Calculated properties

Task: estimate the ωB97X-D3(BJ) result for the reactant complex of the gas-phase ligand exchange AlH(CH3)2 + SiH3N(CH3)2 → AlH(N(CH3)2)(CH3) + SiH3CH3 (spin singlet).
Answer: interatomic distance R(Al-C) for the bond cleaved during the reaction 1.97 Å, MBO of the Al–C bond that breaks in the reaction 1.05, interatomic distance R(Si-N) for the bond cleaved during the reaction 1.79 Å, MBO of the Si–N bond that breaks in the reaction 0.88, r(Al–N) for the bond made in the reaction 2.06 Å and Mayer bond order of the Al–N bond formed in the reaction 0.44

Q: What does ωB97X-D3(BJ) give for gaseous Al(CF3)⁺ (doublet, cation of: (trifluoromethyl)aluminium)?
A: The interatomic distance d(Al-C) is 2.309 Å.

Task: estimate the ωB97X-D3(BJ) result for gaseous AlMe(OiPr) (name: isopropoxo(methyl)aluminium).
Answer: r(Al-C) (center to ligand) 1.964 Å, interatomic distance d(Al-O) 1.698 Å and C–Al–O angle 115 degrees

Q: What does ωB97X-D3(BJ) give for gaseous AlCpH⁺ (singlet, cation of: (cyclopentadienyl)hydridoaluminium)?
A: The r(Al-C) (center to ligand) is 2.119 Å, the r(Al-H) (center to ligand) is 1.542 Å and the Cg–Al–H angle (Cg = Cp ring centroid) is 180 degrees.

Task: estimate the ωB97X-D3(BJ) result for the gas-phase reaction Al(CH3CH(CH3)O)(CH3)2 + HOSiH2OSiH2OH → Al(OSiH2OSiH2OH)(CH3CH(CH3)O)(CH3) + CH4 (second reactant: a molecular model of a pair of neighbouring silanols; surface modeled: silica).
Answer: R_Al–C (reacting bond in reactant 1) 1.95 Å, MBO(Al–C) for the reacting bond in the first reactant 1.08, Al Hirshfeld charge (first reactant) 0.61 e, d(H–O) of the reacting bond in the second reactant 0.97 Å and MBO(H–O) for the reacting bond in the second reactant 0.93

Task: estimate the ωB97X-D3(BJ) result for the gas-phase ligand exchange Al(CH3CH(CH3)O)(CH3)2 + Si2H6 → AlH(CH3CH(CH3)O)(CH3) + CH3SiH2SiH3.
Answer: R_Al–C (reacting bond in reactant 1) 1.95 Å, MBO(Al–C) for the reacting bond in the first reactant 1.08, Al Hirshfeld charge (first reactant) 0.61 e, d(Si–H) of the reacting bond in the second reactant 1.49 Å, MBO(Si–H) for the reacting bond in the second reactant 0.95 and Hirshfeld atomic charge of Si at the reaction center in reactant 2 0.2 e

Task: estimate the ωB97X-D3(BJ) result for the transition state of the gas-phase protolysis Al(CH3)3 + HCOOH → Al(HCOO)(CH3)2 + CH4 (singlet path).
Answer: r_Al–C (breaking bond) 2.10 Å, MBO of the breaking Al–C bond 0.69, r_H–O (breaking bond) 1.16 Å, MBO of the breaking H–O bond 0.55, forming Al–O bond length 1.91 Å and Mayer bond order of the forming Al-O bond 0.58

Task: estimate the ωB97X-D3(BJ) result for the gas-phase association complex of Al(CH₃)₃ and SiH(OSiH₃)₃ preceding formation of Al(Si(OSiH₃)₃)(CH₃)₂ with loss of CH₄ (singlet; second reactant: a molecular model of a hydride; surface modeled: silica).
Answer: interatomic distance R(Al-C) for the bond cleaved during the reaction 1.97 Å, MBO of the Al–C bond that breaks in the reaction 1.02, interatomic distance R(H-Si) for the bond cleaved during the reaction 1.46 Å, MBO of the H–Si bond that breaks in the reaction 1.00, r(Al–Si) for the bond made in the reaction 3.21 Å and Mayer bond order of the Al–Si bond formed in the reaction 0.03

Task: estimate the ωB97X-D3(BJ) result for the product complex of the gas-phase ligand exchange Ir(EtCp)(chd) + Al(CH3)3 → Ir(CH3)(chd) + Al(EtCp)(CH3)2 (singlet; chd: 1,3-cyclohexadiene).
Answer: r(Al–C) for the bond made in the reaction 2.18 Å and Mayer bond order of the Al–C bond formed in the reaction 0.70

Task: estimate the ωB97X-D3(BJ) result for the gas-phase ligand exchange Al(CH3CH(CH3)O)(CH3)2 + Zn(C2H5)2 → Al(CH3CH(CH3)O)(C2H5)(CH3) + Zn(C2H5)(CH3).
Answer: r(Al–C) for the bond formed in the first product 1.95 Å, BO_Mayer(Al–C) of the new bond in product 1 1.04, charge on Al in the first product from Hirshfeld population analysis 0.60 e, r(Zn–C) for the bond formed in the second product 1.94 Å, Mayer bond order of the second product's new zinc–carbon bond 1.01 and net charge on Zn in the second product from Hirshfeld population analysis 0.48 e

Task: estimate the ωB97X-D3(BJ) result for the activated complex through which Rh(CH₂CHCH₂)₃ and AlH(CH₃)₂ exchange ligands in the gas phase to form RhH(CH₂CHCH₂)₂ and Al(CH₂CHCH₂)(CH₃)₂ (step 2 of the 2-step singlet mechanism).
Answer: r(Al–C) for the bond made in the reaction 2.03 Å and Mayer bond order of the Al–C bond formed in the reaction 1.07

Task: estimate the ωB97X-D3(BJ) result for the product adduct in the gas-phase ligand-exchange reaction of Al(CH₃)₃ with AlI₃ to give Al(CH₃)₂I and Al(CH₃)I₂ (spin singlet).
Answer: interatomic distance R(Al-C) for the bond cleaved during the reaction 4.39 Å, MBO of the Al–C bond that breaks in the reaction 0.00, interatomic distance R(Al-I) for the bond cleaved during the reaction 2.61 Å, MBO of the Al–I bond that breaks in the reaction 0.71, r(Al–I) for the bond made in the reaction 2.66 Å and Mayer bond order of the Al–I bond formed in the reaction 0.61